At the PET-OMat-S (machine-learned potential) level, the point defect Cd(V) in VPd3 in Pm-3m, no. 221 (1 in 8) shows a substitution energy E_sub of -0.53 eV.

According to rev-vdW-DF2, the point defect Hf(V) in tetragonal scheelite bismuth vanadium tetraoxide (1 in 4) (remark: doubtful: it includes the strain energy of another functional's geometry) has a substitution energy E_sub of -0.87 eV.

At the DFT (PBEsol) level, K on the Rb site in orthorhombic RbSn2Br5 in Fmmm (1/4 substitution) shows a substitution energy E_sub of 0.12 eV.

According to PET-OMat-S (machine-learned potential), the point defect Mn(Ir) in Y2IrSi2 in C2/m, no. 12 (1 in 6) has a substitution energy E_sub of 1.33 eV.

According to DFT (PBEsol), the point defect N(C) (4-fold site) in SnSi7C2Ge6 in Cm, no. 8 (1 in 6) (remark: doubtful) has a substitution energy E_sub of -0.72 eV.

At the vdW-DF3-opt1 level, Br substituting for F in RbH2OF in Pnma (1 in 8) (remark: doubtful: it includes the strain energy of another functional's geometry) shows a substitution energy E_sub of 2.59 eV.

At the AM05 level, the point defect Si(P) in Ba4Au2AsP in P2/m, no. 10 (1 in 4) (remark: doubtful: it includes the strain energy of another functional's geometry) shows a substitution energy E_sub of 2.58 eV.

At the DFT (r2SCAN) level, the point defect Au(Co) in Ru6CoCuAl8 in P4/mmm, no. 123 (1 in 4) shows a substitution energy E_sub of -0.43 eV.

According to PET-OMat-S (machine-learned potential), the point defect Ir(Rh) in CrRh2Se4 in P-1, no. 2 (1 in 8) has a substitution energy E_sub of 0.56 eV.

According to DFT (PBEsol), the point defect As(Ge) (5-fold site) in La3Pd4Ge4 in C2/m, no. 12 (1 in 12) has a substitution energy E_sub of -0.31 eV.

At the DFT (PBEsol) level, Ni substituting for Pd in PdSe2 in Pa-3 (1 in 8) shows a substitution energy E_sub of 0.03 eV.

At the DFT (PBEsol) level, the point defect Cu(Pt) (next to 2 Pt, 4 Si, 4 Ti and 2 Zr) in ZrTiPt2Si2 in Pmc21, no. 26 (1 in 8) shows a substitution energy E_sub of 1.54 eV.

At the PET-OMat-S (machine-learned potential) level, the point defect Ru(Rh) (site 1 of 2) in RhSi3As2 in P1, no. 1 (1 in 6) shows a substitution energy E_sub of 0.66 eV.

At the SevenNet-l3i5 (machine-learned potential) level, the point defect Mg(Ge) in hexagonal Mn3Ge (1 in 6) shows a substitution energy E_sub of 2.13 eV.

At the MACE-MPA-0 (machine-learned potential) level, the point defect Ga(Si) in Sc5SiS4 in I4/m, no. 87 (1 in 4) shows a substitution energy E_sub of 0.50 eV.

According to DFT (r2SCAN), the point defect Ba(Sr) in Sr2Pt4GaAl3 in C222, no. 21 (1 in 6) has a substitution energy E_sub of 0.53 eV.

According to PET-OMat-S+D3(BJ) (machine-learned potential), the point defect Mg(Al) in Li5AlS4 in P21/m, no. 11 (1 in 4) has a substitution energy E_sub of 0.63 eV.

At the BEEF-vdW level, W substituting for Nb (site 1 of 5) in Nb14MoRh in P4/mmm (1 in 28) (remark: doubtful: it includes the strain energy of another functional's geometry) shows a substitution energy E_sub of -0.04 eV.

At the MACE-MPA-0+D3(BJ) (machine-learned potential) level, the point defect Bi(Si) in AlSiCN in P3m1, no. 156 (1 in 18) shows a substitution energy E_sub of 5.92 eV.

At the DFT (r2SCAN) level, the point defect P(O) (next to 1 Bi) in KBa2BiO5 in Immm, no. 71 (1 in 20) shows a substitution energy E_sub of 4.64 eV.

At the DFT (PBEsol) level, Cd substituting for Hg (site 1 of 3) in Hg3Zn4Te7 in P1 (1 in 6) shows a substitution energy E_sub of -0.48 eV.

At the hybrid DFT (HSE06) level, Mo substituting for P in Cu3PSe4 in I-42m (1 in 5) (remark: doubtful: it includes the strain energy of another functional's geometry) shows a substitution energy E_sub of -0.03 eV.

According to DFT (PBEsol), La substituting for Ba in BaPtBi in P-6m2 (1 in 8) has a substitution energy E_sub of -0.31 eV.

According to hybrid DFT (HSE06), the point defect Si(C) in V3C in Cmcm, no. 63 (1 in 6) has a substitution energy E_sub of 1.38 eV.